- Pd₉InSb₂ (P3̄m1, no. 164), strained +6.75% in shear between [0001] and [11̄00]: DFT-HSE06 calculated bandgap energy 0.0 eV
- AgBC₄N₄ (P4̄3m, no. 215), +2.25% uniaxial deformation along [111]: DFT (LDA) V/N 18 A^3/atom
- YZrBi (I4/mmm, no. 139), in the unit cell of ScZrBi: PET-OMAD-S (machine-learned potential) lowest zone-center optical phonon frequency (negative if imaginary) 68.82 cm-1
- PdGeF₆ (R3̄m, no. 166): MS0 (remark: doubtful: it relaxed to a cell whose proportions differ from the given one's by over 8%) mh* (harmonic average over directions) 2.614 mₑ